* ScAuAg in I4mm, #107: LDA bulk modulus B 142 GPa